r2SCAN molecular dynamics predicts that the recoil ejection of Cl from the surface of hydrogen-terminated silicon (111) surface (one H per topmost atom) after replacing 0.9 hydrogen atoms per square nanometer with chlorine (outermost Cl atom with 1 Cl-Si bond to the surface, recoil along the outward surface normal, 1.15 nm² cell, 0 K) (remark: not checked against measurements) has an outward kinetic energy of escaped chlorine (estimated, 4.894 eV recoil) of 0.16 eV and an outward kinetic energy of escaped chlorine (estimated, 6.123 eV recoil) of 1.57 eV.